Simulation summary

Formula  Space group  Theory  Remark  Incompressibility [GPa]
triclinic Cu4Ag2Al9  #2  EAM (force field)  -  110
orthorhombic Ba3Mn2O5  #71  CHGNet 0.3.0 (machine-learned potential)  doubtful: it relaxed to a cell whose proportions differ from the given one's by over 8%  68
rhombohedral NiLa2MnO6  -  MACE-MPA-0 (machine-learned potential)  -  149
TiRu3  Imm2  PET-OMat-S (machine-learned potential)  -  219
trigonal HfNbS4  #164  rVV10  -  43
tetragonal Y4ZrN5  #87  PET-MAD-S 1.6 (machine-learned potential)  -  161
tetragonal IrNi5Cu4  #123  PET-OMat-S (machine-learned potential)  -  189
tetragonal KScTe4  #125  PET-OMat-S (machine-learned potential)  -  28
tetragonal Ag2CdSiS4  #121  PET-MAD-S 1.6 (machine-learned potential)  -  60
orthorhombic CoIrAgCu  #25  r2SCAN  -  180
rhombohedral GeSi5  #155  r2SCAN  -  93
hexagonal MgTi2B6  #191  PET-MAD-S 1.6 (machine-learned potential)  -  167
half-Heusler LiInGe  -  optB88-vdW  -  40
orthorhombic GeN  #58  WC  -  69
Cu2ZnTiS4  I-4  HSE06  -  75
cubic Sc3CrN  #221  PET-OMat-S (machine-learned potential)  not the ground state  127
cubic NbRu2Li  #225  PET-OMat-S (machine-learned potential)  -  181
cubic IrAu3  #221  PBEsol  -  214
NaGaSbH  P63mc  SevenNet-l3i5 (machine-learned potential)  -  21
monoclinic Hf2S3Se  #12  PET-MAD-S 1.6+D3(BJ) (machine-learned potential)  -  34
tetragonal Al4AsSb3  #121  vdW-DF-C09  -  58
cubic HfLi4Zn  #216  PBEsol  -  41
rhombohedral InGa3Al4P8  #160  MACE-MPA-0+D3(BJ) (machine-learned potential)  -  89
Pd2Sb  Cmc21  MACE-MPA-0 (machine-learned potential)  -  116